Computed values

## clean molybdenum (110) surface, reaction Mo(PhEt)2 → Mo(PhEt)* + PhEt* (Mo(PhEt)2 = bis(ethylbenzene)molybdenum) at a full inhibitor layer of 3-hexyne (bound by hexyne → C6H9* + ½ H2; 3.3 per nm²), 1.54 nm² cell, gas at 10 Pa
transition-state theory on optB88-vdW//r²SCAN+rVV10 results
remark: not checked against measurements; a surface atom is drawn up, over an unknown barrier; from a constrained structure, not a true saddle; its electronic state is in doubt; the inhibitors move aside, over an unknown barrier; with estimated vibrations
log10 of the rate constant of the reaction from the adsorbed state in s⁻¹ (250 °C): -69.8

## OH-terminated amorphous HfO2 (6.7 OH nm⁻²), reaction O-H* + Ru(tmm)(CO)3 → O-Ru(CO)3(tmm·H)* (Ru(tmm)(CO)3 = tricarbonyl(trimethylenemethane)ruthenium) at a full inhibitor layer of acetylacetone (enol) (bound by Hacac + OH* → C5H7O2* + H2O; 3.3 per nm²), less one molecule per cell,, 1.19 nm² cell, gas at 10 Pa
transition-state theory on rev-vdW-DF2//r²SCAN+rVV10 results
remark: not checked against measurements; a higher saddle may lie on the way; an unconfirmed saddle; one patch of a glass that a learned potential made; with estimated vibrations
log10 of the rate constant of the reaction from the adsorbed state in s⁻¹ (250 °C): -7.0

## clean ruthenium (0001) surface, reaction [CHO2]* + Ru(EtCp)2 → EtCp* + [CHO2]Ru(EtCp)* (Ru(EtCp)2 = bis(ethylcyclopentadienyl)ruthenium) at a full inhibitor layer of HCOOH (bound by HCOOH → CHO2* + ½ H2; 7.6 per nm²), 1.57 nm² cell, gas at 10 Pa
transition-state theory on rev-vdW-DF2//r²SCAN+rVV10 results
remark: not checked against measurements; from a constrained structure, not a true saddle; its electronic state is in doubt; with estimated vibrations
log10 of the rate constant of the reaction from the adsorbed state in s⁻¹ (250 °C): -33.8

## amorphous Si3N4, surface groups: 4.3 NH2/nm² + 4.3 NH/nm², reaction Mo(MeCp)(CO)2(NO) → Mo(MeCp)(CO)(NO)* + CO (Mo(MeCp)(CO)2(NO) = dicarbonyl(methylcyclopentadienyl)(nitrosyl)molybdenum) at a full inhibitor layer of acetic acid (bound by AcOH + NH2* → C2H3O2* + NH3; 4.3 per nm²), less one molecule per cell,, 1.16 nm² cell, gas at 10 Pa
transition-state theory on optB88-vdW//r²SCAN+rVV10 results
remark: not checked against measurements; its edge-sharing tetrahedra may be unusually reactive; one patch of a glass that a learned potential made; the slab has a lower form; with estimated vibrations
log10 of the rate constant of the reaction from the adsorbed state in s⁻¹ (250 °C): -4.4

## OH-terminated amorphous Al2O3 (7.2 OH nm⁻²), reaction O-[C3H9Si]* + MoO2Cl2 → O-MoOCl2(O[C3H9Si])* at a full inhibitor layer of (dimethylamino)trimethylsilane (bound by SiMe3(NMe2) + H* → SiC3H9* + C2H7N; 2.7 per nm²), less one molecule per cell,, 1.11 nm² cell, gas at 10 Pa
transition-state theory on ωB97M-V//r²SCAN+rVV10 results
remark: not checked against measurements; from a constrained structure, not a true saddle; one patch of a glass that a learned potential made; the slab has a lower form; with estimated vibrations
log10 of the rate constant of the reaction from the adsorbed state in s⁻¹ (400 °C): 0.4

## amorphous SiO2 with 4.1 OH per nm², reaction imidazole → N2C3H3* + H* (by N-H scission, opening one of the surface's Si-O bonds), 1.45 nm² cell, gas at 10 Pa
transition-state theory on optB88-vdW//r²SCAN+rVV10 results
remark: r2SCAN+rVV10 missed its lab check on sticking probabilities; one patch of a glass that a learned potential made; the slab has a lower form; with estimated vibrations
log10 of the rate constant of the reaction from the adsorbed state in s⁻¹ (250 °C): -10.1

## clean platinum (111) surface, reaction Ru(PhEt)(Et-chd) → C16H21Ru* + H* (by C-H scission; Ru(PhEt)(Et-chd) = (1-ethyl-1,4-cyclohexadiene)(ethylbenzene)ruthenium), 1.07 nm² cell, gas at 10 Pa
transition-state theory on rev-vdW-DF2//r²SCAN+rVV10 results
remark: this method missed its lab check on sticking probabilities; crowded by its periodic images; its electronic state is in doubt; the adsorbed molecule has a nearly broken bond; with estimated vibrations
log10 of the rate constant of the reaction from the adsorbed state in s⁻¹ (250 °C): 4.6

## OH-terminated amorphous Ta2O5 (4.7 OH nm⁻²), reaction MoF6 → MoF5* + F* (with one of the surface's O pulled off it and onto the Mo in the product's settled form), 1.27 nm² cell, gas at 10 Pa
transition-state theory on rev-vdW-DF2//r²SCAN+rVV10 results
remark: this method missed its lab check on sticking probabilities; includes a surface proton's move; one patch of a glass that a learned potential made; the slab has a lower form; with estimated vibrations
log10 of the rate constant of the reaction from the adsorbed state in s⁻¹ (250 °C): 6.8

## bare W(110), reaction [CH2O]* + Hf(NEtMe)4 → NEtMe* + [CH2O]Hf(NEtMe)3* (Hf(NEtMe)4 = tetrakis(ethylmethylamido)hafnium) at a full inhibitor layer of trimethoxy(propyl)silane (bound by Si(nPr)(OMe)3 → SiC5H13O2* + CH2O* + ½ H2; 2.0 per nm²), 1.48 nm² cell, gas at 10 Pa
transition-state theory on rev-vdW-DF2//r²SCAN+rVV10 results
remark: not checked against measurements; other bonds change too; with estimated vibrations
log10 of the rate constant of the reaction from the adsorbed state in s⁻¹ (250 °C): -12.3

## Cu2O(100) model of the Cu native oxide, with 5.6 bridging OH sites per nm², reaction Ru(chd)(CO)3 → C9H7O3Ru* + H* (by C-H scission; Ru(chd)(CO)3 = tricarbonyl(1,3-cyclohexadiene)ruthenium), 1.43 nm² cell, gas at 10 Pa
transition-state theory on optB88-vdW//r²SCAN+rVV10 results
remark: r2SCAN+rVV10 missed its lab check on sticking probabilities; a lower path may exist; with estimated vibrations
log10 of the rate constant of the reaction from the adsorbed state in s⁻¹ (250 °C): -6.4

## hydroxylated monoclinic ZrO2(-111), with 4.5 bridging OH per nm², reaction C6H11* + H2 → C6H12 + H* at a full inhibitor layer of 3-hexyne (bound by hexyne + H* → C6H11*; 3.0 per nm²), 1.33 nm² cell, gas at 10 Pa
transition-state theory on HSE06-D3(BJ)//r²SCAN+rVV10 results
remark: r2SCAN+rVV10 missed its lab check on layers' densities and losses; the adsorbed and transition states count from slightly different forms of the surface; the reference surface relaxed to a lower form; with estimated vibrations
log10 of the rate constant of the reaction from the adsorbed state in s⁻¹ (250 °C): -14.5

## bare Cu(111), reaction HfCp(NMe2)3 → Hf(C5H5)(NMe2)2* + NMe2* (HfCp(NMe2)3 = (cyclopentadienyl)tris(dimethylamido)hafnium) at a full inhibitor layer of trichloro(propyl)silane (bound by Si(nPr)Cl3 → SiC3H7Cl2* + Cl*; 2.0 per nm²), 1.48 nm² cell, gas at 10 Pa
transition-state theory on optB88-vdW//r²SCAN+rVV10 results
remark: not checked against measurements; an unconfirmed saddle; the inhibitors move aside, over an unknown barrier; with estimated vibrations
log10 of the rate constant of the reaction from the adsorbed state in s⁻¹ (250 °C): -4.5